RPBE at r2SCAN's lattice gives silicon replacing hafnium adjacent to carbon replacing oxygen in orthorhombic HfO2 (Pca2_1) (charge state +1, 4-fold coordinated O site, C1 symmetry) a bond length C-O (at the defect) of 1.433 Å and a mean distance from Si to 3 O neighbours (for the defect's Si) of 1.677 Å.